1. (001) GeSi5 surface (P2/c), 12.3 Å film, hydrogen-capped: HSE (remark: doubtful: the cells may differ in a second way, such as a distortion that only some of them made, so their differences needn't come from the stated change) electron affinity 3.64 eV
2. LiInS2 (Pna21), (100) surface, 6.9 Å film: MVS electron affinity 3.64 eV
3. (001) InHBr surface (C2/m), 4.5 Å film: HSE03 electron affinity 2.39 eV
4. (110) WSb2S surface (C2/m), 6.3 Å film: r2SCAN+SOC electron affinity 4.54 eV